Simulation summary

| formula | symmetry | case | functional | remark | result |
|---|---|---|---|---|---|
| SrAl₄ | I4/mmm, No. 139 | ε_[001] = +1.5%, uniaxial | PET-MAD-S 1.6 (machine-learned potential) | without LO-TO splitting | highest-frequency Γ mode without LO–TO splitting 345 1/cm |
| In2Ga2SbP3 | Cmm2 | +5.4% shear strain between [100] and [010] | PBE | - | total energy per atom referenced to zero strain 5.213 meV atom⁻¹; shearing stress 1.205 GPa |
| germanium carbide | P6₃/mmc, No. 194 | pressure: 2 GPa | GFN1-xTB (tight binding) | without LO-TO splitting | highest-frequency Γ mode without LO–TO splitting 828 1/cm |
| Hf3WO8 | P1 | - | CHGNet 0.3.0 (machine-learned potential) | - | cell volume per atom 11.9 Å^3/atom |
| TiTaNbN₃ | Pmm2, No. 25 | ε_[001] = +1%, uniaxial | LDA | - | computed band gap 0.00 eV |
| RuMo₃Si₈ | Cmmm, No. 65 | ε_[010] = +2%, uniaxial | PBE | - | computed band gap 0.00 eV |
| Sn₃GeSSe₇ | - | free-standing 2D crystal | SCAN | doubtful | IP 6.17 eV |
| rock-salt ScN | Fm-3m | +1.2% biaxial strain in the (001) plane | PBE | - | total energy per atom referenced to zero strain 3.913 meV atom⁻¹; mean in-plane stress (negative in compression) 4.892 GPa |
| In₃GaTe₄ | I422, No. 97 | +3% (001) biaxial strain | MACE-MPA-0 (machine-learned potential) | - | total energy per atom referenced to zero strain 7.011 meV atom⁻¹; mean in-plane stress (negative in compression) 1.107 GPa |
| PrPdInO₄ | I4mm, No. 107 | - | r2SCAN | doubtful: it includes the strain energy of another functional's geometry | formation energy from the elements -1.91 eV/atom |
| TaMo₃N₂ | C2/m, No. 12 | - | PET-OMat-S (machine-learned potential) | - | cell volume per atom 12.5 Å^3/atom |
| Hf3Ta2S2Se8 | Cm | +1% biaxial strain in the (010) plane | PBE+D3(BJ) | - | cell volume per atom 22.7 Å^3/atom |